Relaxed structures from a DFT study of Ni at the Σ11 (332)[1-10] symmetric tilt grain boundary in fcc Cu

They can include metastable forms and reference structures, such as a clean host or a free molecule. Learned potentials proposed many of the starting structures, and made any amorphous part.

A bicrystal and its third vector (Cu247Ni), relaxed in r2SCAN:
248
Lattice="10.1135 0 0 5.0567 11.8591 -0.0017 -0.0001 -0.0035 24.1296" pbc="T T T"
Cu 1.262 0.141 0.596
Cu 3.79 0.142 0.596
Cu 6.319 0.142 0.596
Cu 8.848 0.142 0.596
Cu 2.527 2.313 0.652
Cu 5.055 2.312 0.651
Cu 7.584 2.312 0.651
Cu 10.112 2.313 0.652
Cu 3.79 4.415 1.071
Cu 6.319 4.415 1.07
Cu 8.848 4.415 1.071
Cu 11.376 4.415 1.072
Cu 5.055 6.719 1.411
Cu 7.583 6.719 1.411
Cu 10.112 6.719 1.411
Cu 12.64 6.719 1.411
Cu 6.319 8.963 1.492
Cu 8.847 8.963 1.491
Cu 11.376 8.963 1.492
Cu 13.904 8.963 1.491
Cu 5.055 10.946 2.372
Cu 7.583 10.946 2.372
Cu 10.111 10.946 2.37
Cu 12.64 10.946 2.37
Cu 1.262 1.308 2.703
Cu 3.79 1.308 2.703
Cu 6.319 1.308 2.702
Cu 8.848 1.308 2.703
Cu 2.527 3.454 2.993
Cu 5.055 3.453 2.99
Cu 7.583 3.453 2.99
Cu 10.112 3.454 2.993
Cu 3.79 5.655 3.299
Cu 6.319 5.655 3.299
Cu 8.848 5.655 3.299
Cu 11.376 5.655 3.3
Cu 5.054 7.888 3.578
Cu 7.584 7.888 3.578
Cu 10.111 7.887 3.578
Cu 12.64 7.887 3.578
Cu 6.319 9.938 4.197
Cu 8.848 9.939 4.196
Cu 11.376 9.938 4.194
Cu 13.904 9.939 4.196
Cu 2.526 0.231 4.623
Cu 5.055 0.23 4.622
Cu 7.583 0.23 4.622
Cu 10.112 0.231 4.623
Cu 1.263 2.41 4.929
Cu 3.791 2.409 4.926
Cu 6.319 2.409 4.925
Cu 8.848 2.409 4.926
Cu 2.526 4.593 5.218
Cu 5.054 4.593 5.214
Cu 7.584 4.593 5.214
Cu 10.112 4.593 5.218
Cu 3.788 6.785 5.526
Cu 6.319 6.786 5.522
Cu 8.85 6.785 5.526
Cu 11.376 6.786 5.524
Cu 5.054 8.894 6.034
Cu 7.584 8.894 6.034
Cu 10.112 8.896 6.033
Cu 12.64 8.896 6.033
Cu 6.319 11.005 6.544
Cu 8.847 11.006 6.544
Cu 11.376 11.006 6.543
Cu 13.905 11.006 6.544
Cu 2.526 1.341 6.853
Cu 5.055 1.339 6.851
Cu 7.584 1.339 6.851
Cu 10.112 1.341 6.852
Cu 3.791 3.523 7.139
Cu 6.319 3.523 7.139
Cu 8.847 3.523 7.139
Cu 11.376 3.527 7.149
Cu 5.053 5.7 7.443
Cu 7.585 5.7 7.443
Cu 2.519 5.695 7.452
Cu 10.119 5.695 7.452
Cu 3.788 7.851 7.873
Cu 6.319 7.851 7.871
Cu 8.85 7.851 7.873
Cu 11.376 7.853 7.871
Cu 5.055 9.903 8.488
Cu 7.583 9.903 8.488
Cu 10.111 9.905 8.486
Cu 12.64 9.905 8.486
Cu 1.263 0.279 8.769
Cu 3.789 0.281 8.769
Cu 6.319 0.278 8.767
Cu 8.849 0.281 8.769
Cu 2.52 2.49 9.076
Cu 5.053 2.481 9.074
Cu 7.586 2.481 9.074
Cu 10.119 2.49 9.076
Cu 3.78 4.625 9.361
Cu 6.319 4.625 9.361
Cu 8.859 4.625 9.361
Ni 11.376 4.626 9.364
Cu 5.054 6.844 9.694
Cu 7.585 6.844 9.694
Cu 10.118 6.83 9.69
Cu 12.635 6.83 9.69
Cu 3.788 8.824 10.567
Cu 6.319 8.827 10.573
Cu 8.85 8.824 10.567
Cu 11.376 8.821 10.568
Cu 5.055 11.072 10.653
Cu 7.584 11.072 10.653
Cu 10.112 11.07 10.653
Cu 12.64 11.07 10.653
Cu 1.263 1.517 10.996
Cu 3.789 1.52 10.995
Cu 6.32 1.517 10.994
Cu 8.85 1.52 10.995
Cu 2.522 3.627 11.395
Cu 5.055 3.621 11.409
Cu 7.584 3.621 11.409
Cu 10.117 3.627 11.395
Cu 3.793 5.79 11.468
Cu 6.319 5.79 11.468
Cu 8.846 5.791 11.468
Cu 11.376 5.783 11.461
Cu 5.054 9.547 12.712
Cu 7.584 9.547 12.712
Cu 10.112 9.545 12.712
Cu 12.639 9.545 12.712
Cu 6.319 11.718 12.66
Cu 8.848 11.719 12.659
Cu 11.376 11.717 12.66
Cu 13.904 11.719 12.659
Cu 3.791 7.444 13.135
Cu 6.319 7.445 13.135
Cu 8.847 7.444 13.135
Cu 11.376 7.44 13.131
Cu 1.263 2.893 13.54
Cu 3.789 2.892 13.539
Cu 6.319 2.894 13.55
Cu 8.849 2.892 13.539
Cu 2.526 5.138 13.47
Cu 5.054 5.138 13.473
Cu 7.584 5.138 13.473
Cu 10.112 5.138 13.47
Cu 2.526 0.915 14.434
Cu 5.055 0.914 14.435
Cu 7.583 0.914 14.435
Cu 10.112 0.915 14.434
Cu 6.319 10.551 14.765
Cu 8.848 10.551 14.764
Cu 11.376 10.55 14.765
Cu 13.904 10.551 14.764
Cu 5.055 8.405 15.054
Cu 7.583 8.405 15.054
Cu 10.112 8.405 15.053
Cu 12.64 8.405 15.053
Cu 3.79 6.201 15.36
Cu 6.319 6.201 15.361
Cu 8.848 6.201 15.36
Cu 11.376 6.2 15.358
Cu 2.526 3.965 15.633
Cu 5.055 3.966 15.636
Cu 7.583 3.966 15.636
Cu 10.112 3.965 15.632
Cu 1.262 1.917 16.26
Cu 3.791 1.917 16.26
Cu 6.319 1.918 16.259
Cu 8.847 1.917 16.26
Cu 5.055 11.627 16.685
Cu 7.583 11.627 16.685
Cu 10.112 11.626 16.686
Cu 12.64 11.626 16.686
Cu 6.319 9.448 16.99
Cu 8.847 9.448 16.989
Cu 11.376 9.448 16.989
Cu 13.904 9.448 16.989
Cu 5.055 7.262 17.277
Cu 7.583 7.262 17.277
Cu 10.112 7.262 17.276
Cu 12.639 7.262 17.276
Cu 3.79 5.068 17.582
Cu 6.319 5.068 17.584
Cu 8.848 5.068 17.582
Cu 11.376 5.068 17.581
Cu 2.527 2.961 18.095
Cu 5.055 2.96 18.097
Cu 7.583 2.96 18.096
Cu 10.111 2.961 18.095
Cu 1.262 0.851 18.609
Cu 3.791 0.852 18.608
Cu 6.319 0.852 18.608
Cu 8.847 0.852 18.608
Cu 5.055 10.518 18.915
Cu 7.583 10.518 18.915
Cu 10.111 10.517 18.915
Cu 12.64 10.517 18.915
Cu 3.79 8.332 19.202
Cu 6.319 8.332 19.203
Cu 8.848 8.332 19.202
Cu 11.376 8.332 19.203
Cu 5.055 6.153 19.505
Cu 7.583 6.153 19.506
Cu 10.112 6.153 19.504
Cu 12.64 6.153 19.504
Cu 3.791 4.003 19.933
Cu 6.319 4.003 19.934
Cu 8.847 4.003 19.933
Cu 11.376 4.003 19.933
Cu 2.526 1.954 20.554
Cu 5.055 1.953 20.554
Cu 7.583 1.953 20.554
Cu 10.112 1.954 20.554
Cu 6.319 11.579 20.832
Cu 8.847 11.579 20.832
Cu 11.376 11.579 20.831
Cu 13.904 11.579 20.832
Cu 5.054 9.375 21.138
Cu 7.584 9.375 21.138
Cu 10.112 9.376 21.139
Cu 12.64 9.376 21.139
Cu 3.79 7.23 21.426
Cu 6.319 7.23 21.427
Cu 8.848 7.23 21.426
Cu 11.376 7.23 21.426
Cu 2.526 5.009 21.757
Cu 5.055 5.01 21.758
Cu 7.583 5.01 21.758
Cu 10.111 5.009 21.757
Cu 3.79 3.028 22.641
Cu 6.319 3.027 22.641
Cu 8.847 3.028 22.641
Cu 11.376 3.028 22.641
Cu 2.526 0.784 22.719
Cu 5.054 0.783 22.719
Cu 7.583 0.783 22.719
Cu 10.112 0.784 22.719
Cu 6.319 10.337 23.058
Cu 8.847 10.338 23.059
Cu 11.376 10.337 23.059
Cu 13.904 10.338 23.059
Cu 3.791 6.064 23.533
Cu 6.319 6.065 23.533
Cu 8.847 6.064 23.533
Cu 11.376 6.063 23.533
Cu 5.054 8.235 23.479
Cu 7.583 8.235 23.479
Cu 10.111 8.235 23.479
Cu 12.64 8.235 23.479

A bicrystal and its third vector (Cu61Ni), relaxed in r2SCAN:
62
Lattice="2.5284 0 0 0 11.8591 -0.012 0.0003 -0.0243 24.1015" pbc="T T T"
Cu 1.265 0.149 0.596
Cu 0.001 2.32 0.654
Cu 1.265 4.423 1.078
Cu 0.001 6.72 1.421
Cu 1.265 8.96 1.511
Cu 0.001 10.95 2.369
Cu 1.265 1.31 2.701
Cu 0.001 3.453 2.994
Cu 1.265 5.651 3.307
Cu 0 7.877 3.593
Cu 1.265 9.932 4.191
Cu 0 0.227 4.616
Cu 1.265 2.406 4.924
Cu 0 4.587 5.222
Cu 1.264 6.774 5.54
Cu 0 8.888 6.035
Cu 1.265 11.004 6.532
Cu 0 1.335 6.844
Cu 1.264 3.515 7.14
Cu 0 5.675 7.464
Cu 1.264 7.84 7.879
Cu 0 9.902 8.466
Cu 1.265 0.28 8.76
Cu 0 2.494 9.065
Ni 1.265 4.613 9.353
Cu 0 6.793 9.684
Cu 1.265 8.8 10.528
Cu 0.001 11.051 10.635
Cu 1.264 1.501 10.981
Cu 0 3.617 11.354
Cu 1.264 5.764 11.455
Cu 1.265 11.692 12.64
Cu 0.001 9.514 12.685
Cu 1.265 7.411 13.127
Cu 1.265 2.854 13.491
Cu 0.001 5.102 13.453
Cu 0.001 0.887 14.416
Cu 1.265 10.518 14.741
Cu 0.001 8.376 15.038
Cu 1.265 6.164 15.341
Cu 0.001 3.924 15.606
Cu 1.265 1.883 16.243
Cu 0.001 11.591 16.663
Cu 1.265 9.415 16.969
Cu 0.001 7.226 17.255
Cu 1.265 5.03 17.557
Cu 0.001 2.926 18.075
Cu 1.266 0.816 18.586
Cu 0.001 10.482 18.892
Cu 1.265 8.296 19.179
Cu 0.001 6.116 19.482
Cu 1.265 3.967 19.913
Cu 0.002 1.917 20.528
Cu 1.266 11.543 20.806
Cu 0.001 9.338 21.113
Cu 1.265 7.196 21.404
Cu 0.001 4.978 21.735
Cu 1.266 2.994 22.613
Cu 0.002 0.75 22.692
Cu 1.265 10.305 23.027
Cu 1.265 6.032 23.511
Cu 0.001 8.203 23.461
